DFT results

α-cristobalite SiO$_2$(101) slab with 4.9 single Si–OH groups per square nanometer of surface, reaction O-SiH2Me* + H2O → O-SiHMe(OH)* + H2 (co-reactant's ligand exchange; following O-H* + SiH3Me → O-SiH2Me* + H2; the grafted Si is bonded to one O of the surface), 1.63 nm² cell by r²SCAN+rVV10 (remark: charges from the smooth valence density) → transition-state Bader charge of the reacting silicon atom 2.94 e